{"compound": "BiScS3", "space_group": "R3c", "method": "HSE06", "calculated electronic band gap [eV]": 2.44}
{"compound": "InClF2", "space_group": "P42/mnm", "method": "DD-r2SCANH with spin-orbit coupling", "calculated electronic band gap [eV]": 6.40}
{"compound": "CuVP2Se6", "space_group": "P1", "method": "HSE06", "calculated electronic band gap [eV]": 1.40}
{"compound": "Rb2AgTaS4", "space_group": "Fddd", "method": "r2SCAN+rVV10", "calculated electronic band gap [eV]": 2.82}
{"compound": "La2ScGaO6", "space_group": "P21/c", "method": "DD-RSH-CAM with spin-orbit coupling", "calculated electronic band gap [eV]": 7.27}
{"compound": "Ca2Ti3O8", "space_group": "C2/m", "method": "DD-RSH-CAM", "calculated electronic band gap [eV]": 5.85}
{"compound": "Bi3ScO6", "space_group": "R-3", "method": "HSE06", "calculated electronic band gap [eV]": 3.46}
{"compound": "SrMg5In2", "space_group": "Immm", "method": "r2SCAN+rVV10", "calculated electronic band gap [eV]": 0.00}
{"compound": "Hg2BeTe3", "space_group": "Cc", "method": "G0W0 with spin-orbit coupling", "calculated electronic band gap [eV]": 1.01}
{"compound": "Nb3AlC", "space_group": "Cmcm", "method": "r2SCAN", "calculated electronic band gap [eV]": 0.00}
{"compound": "monoclinic indium orthotantalate", "method": "DD-RSH-CAM with spin-orbit coupling", "calculated electronic band gap [eV]": 6.50}
{"compound": "wolframite-type scandium orthotantalate", "space_group": "P2/c", "method": "DD-r2SCANH with spin-orbit coupling", "calculated electronic band gap [eV]": 6.58}